LaYV2O6 in P-3m1; GGA-PBEsol; electronic DOS in a window of about ±0.2 eV centered on the Fermi energy: 0.450 states/eV per atom; spin polarization around the Fermi energy: 63.41 %; maximum spin magnetic moment on a single atom: 1.279 Bohr magnetons
ZrTi3Si4 in Pmmm; LAK; electronic DOS in a window of about ±0.2 eV centered on the Fermi energy: 0.495 states/eV per atom
Bi3 Se4 in R-3m, no. 166, -0.8% uniaxial strain along [1-100]; r2SCAN+rVV10; electronic DOS in a window of about ±0.2 eV centered on the Fermi energy: 0.368 states/eV per atom; uniaxial normal stress (compression negative): 0.179 GPa
ordered AlP0.5Sb0.5 in R-3m, no. 166; rev-vdW-DF2; electronic DOS in a window of about ±0.2 eV centered on the Fermi energy: 0.380 states/eV per atom; ⟨vF⟩: 8.491 10⁵ m/s
TaIrSi2 in Pmc21; LDA+SOC; electronic DOS in a window of about ±0.2 eV centered on the Fermi energy: 0.341 states/eV per atom
C2 Si2 Sn1 Ti1 in P3m1, no. 156; rev-vdW-DF2; electronic DOS in a window of about ±0.2 eV centered on the Fermi energy: 0.483 states/eV per atom
Se in Pmma, no. 51, +3% biaxial strain in the (001) plane; PBE+D3(BJ) (remark: doubtful: it relaxed to a cell whose proportions differ from the given one's by over 8%); electronic DOS in a window of about ±0.2 eV centered on the Fermi energy: 0.493 states/eV per atom; ⟨vF⟩: 11.33 10⁵ m/s; total energy per atom referenced to zero strain: 12.44 meV atom⁻¹; average of the two in-plane principal stresses (tension taken as positive): 2.820 GPa
Si2 Sn2 Sr1 in P-3m1, no. 164, +2.25% uniaxial strain along [0001]; r²SCAN (remark: doubtful); electronic DOS in a window of about ±0.2 eV centered on the Fermi energy: 0.251 states/eV per atom
C2 Co6 Ge1 Zn1 in P4/mmm, no. 123; DFT-LDA; electronic DOS in a window of about ±0.2 eV centered on the Fermi energy: 0.564 states/eV per atom; arithmetic mean of the Voigt and Reuss shear moduli: 107.8 GPa; E_VRH: 285.6 GPa; second-order elastic constant C11: 505.4 GPa; second-order elastic constant C12: 153.8 GPa; second-order elastic constant C13: 163.3 GPa
Al1 As1 Ga1 N1 in Pmm2, no. 25, +1.5% uniaxial strain along [100]; PW91 (remark: doubtful); electronic DOS in a window of about ±0.2 eV centered on the Fermi energy: 0.103 states/eV per atom
Se4 Sn1 Zr1 in C2/m, no. 12; DFT-LDA (remark: doubtful); electronic DOS in a window of about ±0.2 eV centered on the Fermi energy: 0.280 states/eV per atom
Hg2 Li1 Si2 in P4/mbm, no. 127, on the lattice of LiRh2Si2; r²SCAN (remark: doubtful); electronic DOS in a window of about ±0.2 eV centered on the Fermi energy: 0.242 states/eV per atom
ZrBrCl in P4/nmm; optB86b-vdW; electronic DOS in a window of about ±0.2 eV centered on the Fermi energy: 1.565 states/eV per atom
LiCdSn in P63/mmc; WC (remark: doubtful); electronic DOS in a window of about ±0.2 eV centered on the Fermi energy: 0.376 states/eV per atom
C3 Ge1 Sn4 in P3m1, no. 156, -3.6% biaxial strain in the (11-20) plane; r²SCAN; electronic DOS in a window of about ±0.2 eV centered on the Fermi energy: 0.149 states/eV per atom
Re1 S4 V1 in P-6m2, no. 187; r²SCAN; electronic DOS in a window of about ±0.2 eV centered on the Fermi energy: 0.869 states/eV per atom
Ni4Pd in Immm; GGA-PBEsol; electronic DOS in a window of about ±0.2 eV centered on the Fermi energy: 1.722 states/eV per atom; spin polarization around the Fermi energy: -79.68 %; maximum spin magnetic moment on a single atom: 0.734 Bohr magnetons
Ag3 In3 Mg2 in P-6m2, no. 187, +2.4% biaxial strain in the (0001) plane, other dimensions held; DFT-LDA; electronic DOS in a window of about ±0.2 eV centered on the Fermi energy: 0.283 states/eV per atom; total energy per atom referenced to zero strain: 10.56 meV atom⁻¹; average of the two in-plane principal stresses (tension taken as positive): 3.438 GPa
I1 P2 S4 Sc1 in P4/mmm, no. 123, at 6 GPa; r²SCAN; electronic DOS in a window of about ±0.2 eV centered on the Fermi energy: 0.234 states/eV per atom
Al1 Ge1 N1 Ti1 in P-6m2, no. 187, at 1.5 GPa; rev-vdW-DF2 (remark: doubtful); electronic DOS in a window of about ±0.2 eV centered on the Fermi energy: 0.325 states/eV per atom
ordered IrSe1.5Te0.5 in P3m1, no. 156; PBE+D3(BJ); electronic DOS in a window of about ±0.2 eV centered on the Fermi energy: 0.720 states/eV per atom
ordered Ta0.5Nb0.5C in P-6m2, no. 187, +1.5% shear strain between [11-20] and [1-100]; rev-vdW-DF2; electronic DOS in a window of about ±0.2 eV centered on the Fermi energy: 0.814 states/eV per atom; ⟨vF⟩: 3.406 10⁵ m/s
Ag1 In2 Sn2 in I4/mmm, no. 139, +1% uniaxial strain along [110]; PBE+D3(BJ); electronic DOS in a window of about ±0.2 eV centered on the Fermi energy: 0.417 states/eV per atom
hexagonal diamond Sn in P6_3/mmc, no. 194; optB86b-vdW (remark: doubtful); electronic DOS in a window of about ±0.2 eV centered on the Fermi energy: 0.056 states/eV per atom
Co1 Mo4 Ru1 in R-3m, no. 166, at 3 GPa; DFT-LDA; electronic DOS in a window of about ±0.2 eV centered on the Fermi energy: 1.331 states/eV per atom
Al5 Cu2 Ni3 in P4/mmm, no. 123, +3% uniaxial strain along [110], other dimensions held; WC (remark: doubtful: the k-mesh, or the interpolation on it, may be too coarse); electronic DOS in a window of about ±0.2 eV centered on the Fermi energy: 0.279 states/eV per atom
ordered Ta0.5Nb0.5As0.5P0.5 in Imm2, no. 44, +2.4% biaxial strain in the (001) plane; WC; electronic DOS in a window of about ±0.2 eV centered on the Fermi energy: 0.184 states/eV per atom
In4 N1 P2 Sb1 in R3m, no. 160; r²SCAN; electronic DOS in a window of about ±0.2 eV centered on the Fermi energy: 0.107 states/eV per atom
C1 Ge1 Si2 in Pmn2_1, no. 31, -2.25% biaxial strain in the (001) plane; r²SCAN; electronic DOS in a window of about ±0.2 eV centered on the Fermi energy: 0.113 states/eV per atom
antifluorite Mg2Pb, at 8 GPa; GGA-PBEsol; electronic DOS in a window of about ±0.2 eV centered on the Fermi energy: 0.071 states/eV per atom
Ge2 Pb1 Sn1 in Pmn2_1, no. 31, -3% biaxial strain in the (001) plane; PBEsol+D3; electronic DOS in a window of about ±0.2 eV centered on the Fermi energy: 0.113 states/eV per atom
Bi2 Cr1 Fe1 in P-3m1, no. 164, on the lattice of CrFeSb2; GGA-PBEsol; electronic DOS in a window of about ±0.2 eV centered on the Fermi energy: 0.749 states/eV per atom; ⟨vF⟩: 3.517 10⁵ m/s; spin polarization around the Fermi energy: 34.14 %; maximum spin magnetic moment on a single atom: 2.443 Bohr magnetons